Simulation summary

monoclinic CaIrPtSiGe [No. 11], superlattice period 2 + 2 by r2SCAN → theoretical density 9.952 g cm⁻³, average nearest-neighbor distance 2.566 Å, a 8.302 Å, b 4.156 Å, unit-cell edge length c 10.21 Å, conventional unit-cell parameter β 90.09 deg
orthorhombic Cu$_4$SnGeS$_2$Te$_4$ [No. 25], superlattice period 1 + 1 by SG4 (remark: doubtful: it includes the strain energy of another functional's geometry) → formation energy -0.11 eV atom⁻¹
tetragonal Sc$_2$Ag$_2$Cu$_2$InGa [No. 115], superlattice period 2 + 2 by PET-MAD-S 1.6 (machine-learned potential) → formation energy -0.31 eV atom⁻¹
CoPdSi2 [P21/m], 1 + 1 superlattice by r2SCAN → formation energy -0.47 eV atom⁻¹
monoclinic W$_4$BC [No. 13], superlattice period 1 + 1 by PET-MAD-S 1.6 (machine-learned potential) → formation energy -0.08 eV atom⁻¹
monoclinic lead tin selenide Pb$_3$SnSe$_4$ [No. 12] by PBEsol → formation energy -0.51 eV atom⁻¹
MnAl2Ge [P63/mmc] by r2SCAN → density of states within about 0.4 eV of the Fermi energy 0.517 states/eV per atom
Ta2Nb5V5 [P2/m], 1 + 1 superlattice by AM05 → theoretical band gap 0.00 eV